According to r²SCAN+rVV10, ClF₃/H(1 ML, fcc)/Ru(0001) (not dissociated, surface concentration 0.99E14 cm-2) (remark: at best metastable, as a reacted form is lower in r2SCAN+rVV10) has a shortest Cl(adsorbate)-Ru(surface) bond length of 3.09 Å and a largest adsorption-induced change in Cl-F bond length of 0.103 Å.